First-principles data

Formula, Case, Theory, Remark, ¹¹⁵In NQCC (C_Q) [MHz], η (EFG)
amorphous phase of InGaZnO₄ (270 K/ps quench), "In atom (bonded to 4 O and 1 H; to 6 O without the defect; 1.92 Å from the defect) at an O vacancy holding one H (charge -1; as H on metal; the missing O was bonded to 1 In, 1 Ga and 2 Zn; nearest metals Zn at 1.7 Å, Zn at 1.8 Å, Ga at 1.8 Å, In at 2.6 Å and Zn at 3.3 Å)", r²SCAN, "such values missed their lab check, which had only other elements; a learned potential made the glass; it may ionize in a larger cell; metals trap two of the electrons, and in HSE06 such forms are almost never as stable as charge +1", 213, 0.08